With GGA-PBEsol, we obtain for the (11-20) surface plane of ordered Sn₀.₂₅Si₀.₂₅Ge₀.₅ [P3m1] (4.1 Å thick hydrogen-passivated film) a nucleus-to-nucleus film thickness excluding hydrogen atoms of 2.152 Å and a minimum pair distance r_min (H atoms omitted) of 2.385 Å.

Calculations on the (001) surface plane of open-framework elemental silicon (Si24) (12.7 Å thick hydrogen-passivated film) with GGA-PBEsol yield a nucleus-to-nucleus film thickness excluding hydrogen atoms of 10.26 Å and a minimum pair distance r_min (H atoms omitted) of 2.333 Å.

Calculations on the (111) surface plane of diamond cubic elemental tin (11.3 Å thick hydrogen-passivated film) with GGA-PBEsol yield a nucleus-to-nucleus film thickness excluding hydrogen atoms of 8.359 Å and a minimum pair distance r_min (H atoms omitted) of 2.815 Å.

With GGA-PBEsol, we obtain for the (100) surface of Si3CGe2 [I-4m2] (7.3 Å film, hydrogen-capped) a nucleus-to-nucleus film thickness excluding hydrogen atoms of 5.678 Å and a minimum pair distance r_min (H atoms omitted) of 1.992 Å.

With GGA-PBE, we obtain for the (001) surface plane of diamond-cubic germanium [Fd-3m] (14.4 Å thick hydrogen-passivated film) a nucleus-to-nucleus film thickness excluding hydrogen atoms of 12.82 Å and a minimum pair distance r_min (H atoms omitted) of 2.469 Å.

Calculations on the (11-20) surface plane of ordered Si₀.₅Ge₀.₅ [P3m1] (4.0 Å thick hydrogen-passivated film) with GGA-PBE yield a nucleus-to-nucleus film thickness excluding hydrogen atoms of 2.008 Å and a minimum pair distance r_min (H atoms omitted) of 2.355 Å.

Calculations on the (110) surface of 3C-SiC [F-43m] (9.2 Å film, hydrogen-capped) with GGA-PBEsol yield a nucleus-to-nucleus film thickness excluding hydrogen atoms of 7.675 Å and a minimum pair distance r_min (H atoms omitted) of 1.867 Å.

With r2SCAN meta-GGA, we obtain for the (110) surface of zinc-blende SnC [F-43m] (10.8 Å film, hydrogen-capped) a nucleus-to-nucleus film thickness excluding hydrogen atoms of 8.918 Å and a minimum pair distance r_min (H atoms omitted) of 2.164 Å.